DFT results

| crystal | space group | case | functional | remark | result |
|---|---|---|---|---|---|
| SrCaAg | C2/m, monoclinic | - | PET-OMat-S (machine-learned potential) | - | atomic volume 35.6 Å³ per atom |
| La₃IrSn₃Ge₂(10-10) surface | P-62m, hexagonal | film 13.2 angstroms in thickness | DFT-r2SCAN | doubtful: the cells may differ in a second way, such as a distortion that only some of them made, so their differences needn't come from the stated change | work function 2.62 eV |